Computed values

Task: estimate the r2SCAN result for La5Pb3Ru [P63/mcm].
Answer: ε2 at 3 eV excluding the intraband (Drude) term 13 and ε2 at 5 eV excluding the intraband (Drude) term 8.8

Task: estimate the r2SCAN result for RuInSn [P4/nmm].
Answer: ε2 at 0.5 eV excluding the intraband (Drude) term 0.26, ε2 at 0.75 eV excluding the intraband (Drude) term 0.82, ε2 at 1 eV excluding the intraband (Drude) term 4.0, ε2 at 1.25 eV excluding the intraband (Drude) term 9.6, ε2 at 1.5 eV excluding the intraband (Drude) term 14 and ε2 at 2 eV excluding the intraband (Drude) term 15

Task: estimate the r2SCAN result for Nb2TiZn [P4/mmm].
Answer: ε2 at 0.5 eV excluding the intraband (Drude) term 113, ε2 at 0.75 eV excluding the intraband (Drude) term 74, ε2 at 1 eV excluding the intraband (Drude) term 50, ε2 at 1.25 eV excluding the intraband (Drude) term 35, ε2 at 1.5 eV excluding the intraband (Drude) term 28 and ε2 at 2 eV excluding the intraband (Drude) term 25

Q: What does r2SCAN give for Ta3Nb2Al [Cmmm]?
A: The ε2 at 0.5 eV excluding the intraband (Drude) term is 97, the ε2 at 0.75 eV excluding the intraband (Drude) term is 61, the ε2 at 1 eV excluding the intraband (Drude) term is 45, the ε2 at 1.25 eV excluding the intraband (Drude) term is 32, the ε2 at 1.5 eV excluding the intraband (Drude) term is 28 and the ε2 at 2 eV excluding the intraband (Drude) term is 31.

Task: estimate the r²SCAN+rVV10 result for As2BiSe3Y6 [C2/m].
Answer: ε2 at 0.5 eV excluding the intraband (Drude) term 48, ε2 at 0.75 eV excluding the intraband (Drude) term 12, ε2 at 1 eV excluding the intraband (Drude) term 4.9, ε2 at 1.25 eV excluding the intraband (Drude) term 2.7, ε2 at 1.5 eV excluding the intraband (Drude) term 2.1 and ε2 at 2 eV excluding the intraband (Drude) term 3.4

Task: estimate the r2SCAN result for ordered AgGa0.5Al1.5 [P21/m].
Answer: ε2 at 0.5 eV excluding the intraband (Drude) term 70, ε2 at 0.75 eV excluding the intraband (Drude) term 51, ε2 at 1 eV excluding the intraband (Drude) term 50, ε2 at 1.25 eV excluding the intraband (Drude) term 57, ε2 at 1.5 eV excluding the intraband (Drude) term 48 and ε2 at 2 eV excluding the intraband (Drude) term 35

Task: estimate the r2SCAN result for Ag3Ba2In4Mg [P-4m2].
Answer: ε2 at 0.5 eV excluding the intraband (Drude) term 55, ε2 at 0.75 eV excluding the intraband (Drude) term 34, ε2 at 1 eV excluding the intraband (Drude) term 27, ε2 at 1.25 eV excluding the intraband (Drude) term 24, ε2 at 1.5 eV excluding the intraband (Drude) term 19 and ε2 at 2 eV excluding the intraband (Drude) term 8.9

Task: estimate the r2SCAN result for GaZr [Cmcm].
Answer: ε2 at 3 eV excluding the intraband (Drude) term 13 and ε2 at 5 eV excluding the intraband (Drude) term 9.8

Q: What does r2SCAN give for Cu4MgY5 [P4/mmm]?
A: The ε2 at 3 eV excluding the intraband (Drude) term is 6.2 and the ε2 at 5 eV excluding the intraband (Drude) term is 7.1.

Task: estimate the r2SCAN result for As4Pt3ScSr2 [P-4m2].
Answer: ε2 at 0.5 eV excluding the intraband (Drude) term 47, ε2 at 0.75 eV excluding the intraband (Drude) term 28, ε2 at 1 eV excluding the intraband (Drude) term 16, ε2 at 1.25 eV excluding the intraband (Drude) term 12, ε2 at 1.5 eV excluding the intraband (Drude) term 10 and ε2 at 2 eV excluding the intraband (Drude) term 9.8

Task: estimate the r²SCAN+rVV10 result for BaBi2Cu [P4/nmm].
Answer: ε2 at 0.5 eV excluding the intraband (Drude) term 37, ε2 at 0.75 eV excluding the intraband (Drude) term 18, ε2 at 1 eV excluding the intraband (Drude) term 5.0, ε2 at 1.25 eV excluding the intraband (Drude) term 2.2, ε2 at 1.5 eV excluding the intraband (Drude) term 2.0 and ε2 at 2 eV excluding the intraband (Drude) term 3.6

Q: What does r2SCAN give for Ag2Mg2Sn [P4/mbm]?
A: The ε2 at 0.5 eV excluding the intraband (Drude) term is 92, the ε2 at 0.75 eV excluding the intraband (Drude) term is 94, the ε2 at 1 eV excluding the intraband (Drude) term is 50, the ε2 at 1.25 eV excluding the intraband (Drude) term is 45, the ε2 at 1.5 eV excluding the intraband (Drude) term is 36 and the ε2 at 2 eV excluding the intraband (Drude) term is 15.

Q: What does r2SCAN give for La2RhSn2 [C2/m]?
A: The ε2 at 0.5 eV excluding the intraband (Drude) term is 42, the ε2 at 0.75 eV excluding the intraband (Drude) term is 34, the ε2 at 1 eV excluding the intraband (Drude) term is 26, the ε2 at 1.25 eV excluding the intraband (Drude) term is 22, the ε2 at 1.5 eV excluding the intraband (Drude) term is 19 and the ε2 at 2 eV excluding the intraband (Drude) term is 16.

Q: What does r2SCAN give for Sc5Mg4Hf [P4/mmm]?
A: The ε2 at 3 eV excluding the intraband (Drude) term is 9.3 and the ε2 at 5 eV excluding the intraband (Drude) term is 6.4.

Task: estimate the r2SCAN result for Pd8SSi2 [C2/m].
Answer: ε2 at 0.5 eV excluding the intraband (Drude) term 79, ε2 at 0.75 eV excluding the intraband (Drude) term 39, ε2 at 1 eV excluding the intraband (Drude) term 23, ε2 at 1.25 eV excluding the intraband (Drude) term 22, ε2 at 1.5 eV excluding the intraband (Drude) term 21 and ε2 at 2 eV excluding the intraband (Drude) term 19

Task: estimate the r2SCAN result for Cu2La3Ni4 [C2/m].
Answer: ε2 at 3 eV excluding the intraband (Drude) term 14 and ε2 at 5 eV excluding the intraband (Drude) term 5.0

Q: What does r2SCAN give for Y4Au3Si [Pmm2]?
A: The ε2 at 3 eV excluding the intraband (Drude) term is 6.4 and the ε2 at 5 eV excluding the intraband (Drude) term is 8.1.

Q: What does r2SCAN give for In2La3Pd3Sn [Amm2]?
A: The ε2 at 3 eV excluding the intraband (Drude) term is 11 and the ε2 at 5 eV excluding the intraband (Drude) term is 7.9.

Q: What does r2SCAN give for GaIrLi2 [F-43m]?
A: The ε2 at 3 eV excluding the intraband (Drude) term is 8.7 and the ε2 at 5 eV excluding the intraband (Drude) term is 3.3.

Task: estimate the r2SCAN result for Fe6IrPt [P4/mmm].
Answer: ε2 at 0.5 eV excluding the intraband (Drude) term 75, ε2 at 0.75 eV excluding the intraband (Drude) term 45, ε2 at 1 eV excluding the intraband (Drude) term 32, ε2 at 1.25 eV excluding the intraband (Drude) term 29, ε2 at 1.5 eV excluding the intraband (Drude) term 23 and ε2 at 2 eV excluding the intraband (Drude) term 20

Q: What does r2SCAN give for Ca4IrZn [C2/c]?
A: The ε2 at 0.5 eV excluding the intraband (Drude) term is 77, the ε2 at 0.75 eV excluding the intraband (Drude) term is 49, the ε2 at 1 eV excluding the intraband (Drude) term is 36, the ε2 at 1.25 eV excluding the intraband (Drude) term is 25, the ε2 at 1.5 eV excluding the intraband (Drude) term is 17 and the ε2 at 2 eV excluding the intraband (Drude) term is 10.

Q: What does r2SCAN give for Ge2Ni8P [Immm]?
A: The ε2 at 0.5 eV excluding the intraband (Drude) term is 65, the ε2 at 0.75 eV excluding the intraband (Drude) term is 58, the ε2 at 1 eV excluding the intraband (Drude) term is 38, the ε2 at 1.25 eV excluding the intraband (Drude) term is 32, the ε2 at 1.5 eV excluding the intraband (Drude) term is 27 and the ε2 at 2 eV excluding the intraband (Drude) term is 16.

Task: estimate the r2SCAN result for BaSr2Mg2Ga2 [R-3m].
Answer: ε2 at 3 eV excluding the intraband (Drude) term 8.6 and ε2 at 5 eV excluding the intraband (Drude) term 3.9

Task: estimate the r2SCAN result for Ca2Cu7Al3 [P2/m].
Answer: ε2 at 3 eV excluding the intraband (Drude) term 8.4 and ε2 at 5 eV excluding the intraband (Drude) term 5.4

Task: estimate the r²SCAN+rVV10 result for Bi5CaLa4 [Immm].
Answer: ε2 at 0.5 eV excluding the intraband (Drude) term 20, ε2 at 0.75 eV excluding the intraband (Drude) term 14, ε2 at 1 eV excluding the intraband (Drude) term 12, ε2 at 1.25 eV excluding the intraband (Drude) term 11, ε2 at 1.5 eV excluding the intraband (Drude) term 9.4 and ε2 at 2 eV excluding the intraband (Drude) term 7.9

Q: What does r2SCAN give for Al2CaGa2Mg [P-3m1]?
A: The ε2 at 3 eV excluding the intraband (Drude) term is 13 and the ε2 at 5 eV excluding the intraband (Drude) term is 5.9.

Q: What does r²SCAN+rVV10 give for LaMg2Bi2 [P-3m1]?
A: The ε2 at 3 eV excluding the intraband (Drude) term is 13 and the ε2 at 5 eV excluding the intraband (Drude) term is 11.

Task: estimate the r2SCAN result for ScZrIrPt [F-43m].
Answer: ε2 at 3 eV excluding the intraband (Drude) term 7.1 and ε2 at 5 eV excluding the intraband (Drude) term 13

Task: estimate the r2SCAN result for CuInNiPt [F-43m].
Answer: ε2 at 3 eV excluding the intraband (Drude) term 8.4 and ε2 at 5 eV excluding the intraband (Drude) term 5.6

Task: estimate the r2SCAN result for IrZn5Zr6 [Cmmm].
Answer: ε2 at 3 eV excluding the intraband (Drude) term 13 and ε2 at 5 eV excluding the intraband (Drude) term 9.1

Q: What does r2SCAN give for Al2ScY [Fm-3m]?
A: The ε2 at 0.5 eV excluding the intraband (Drude) term is 7.8, the ε2 at 0.75 eV excluding the intraband (Drude) term is 12, the ε2 at 1 eV excluding the intraband (Drude) term is 18, the ε2 at 1.25 eV excluding the intraband (Drude) term is 26, the ε2 at 1.5 eV excluding the intraband (Drude) term is 39 and the ε2 at 2 eV excluding the intraband (Drude) term is 30.

Task: estimate the r2SCAN result for AsLaOTi [P4/nmm].
Answer: ε2 at 3 eV excluding the intraband (Drude) term 7.3 and ε2 at 5 eV excluding the intraband (Drude) term 6.0